DFT results

Crystal, Symmetry, Method, Result
LiSbSCl2, Cmcm, r²SCAN+rVV10, density 3.54 g/cm³; cohesive energy 3.23 eV/atom
TiTcRuSb, F-43m, r²SCAN+rVV10, density 10.01 g/cm³; cohesive energy 5.80 eV/atom; states at Fermi level 0.012 per eV per atom